| crystal | system | method | remark | coverage-induced shift of the transition-state energy from its clean-surface value, both relative to the gas phase [eV] |
|---|---|---|---|---|
| reaction Ru(dmpd)2* + O* → Ru(CH3C(CH2)CHC(CH2)CH2)(dmpd)* + OH* on Ru(10-15) precovered with 5.9 O per nm² | 1.69 nm² cell, dmpd: 2,4-dimethylpentadienyl | optB88-vdW//rev-vdW-DF2 | the same calculation in rev-vdW-DF2 missed its lab check on clean surfaces' barriers; the layer rearranges into a higher form than its reference, and a lower one may exist; the search may have missed a lower arrangement of the layer; it binds differently on the clean surface; the clean surface's cell may differ in width | 1.66 |